Simulation summary

When a (11$\bar{2}$0)-oriented surface of ilmenite-type CaSnO$_3$ (5.5-Å-thick slab) is calculated with PBEsol, the specific surface energy is 1.15 J/m2.

When a (10$\bar{1}$1)-oriented surface of Na$_2$ThAs$_2$ (P$\bar{3}$m1) (13.7-Å-thick slab) is calculated with r2SCAN+SOC, the valence band maximum below the vacuum level is 4.51 eV.

When a neutral Sc-on-Ir antisite defect in Sc$_3$IrO$_7$ (C222$_1$) (simulation box of 44 atoms) is calculated with r2SCAN (remark: not the ground state), the total magnetization of the cell is 8 μB and the max. atomic spin moment m$_s$ is 1.212 μB.

We ran r2SCAN+SOC on a neutral Al interstitial in Sc3ZnAl3Ge2 (P31m) (27-atom cell) and found that its mean density of states in a window of roughly ±0.4 eV centred on E$_F$ is 0.435 states/eV per atom.

We ran N12 on Ra substituting for La in Ba2LaRuO6 (P-1) (1 in 4) (remark: not the ground state; doubtful: differences from other cells or methods may come from unequal k-meshes, smearings or other settings) and found that its max. atomic spin moment m$_s$ is 1.809 μB.

When a (100)-oriented surface of YZrAs (P4/nmm) (6.1-Å-thick slab) is calculated with r2SCAN, the specific surface energy is 1.47 J/m2.

When ordered Cd$_{0.5}$Hg$_{0.5}$S (P$\bar{4}$m2) is calculated with HSE06, the formation energy is -0.52 eV per atom.

When a neutral Ca vacancy in CaMnNiP₂ (I4̄m2) (cell size N_atoms = 25) is calculated with HSE06, the mean density of states in a window of roughly ±0.4 eV centred on E$_F$ is 0.258 states/eV per atom.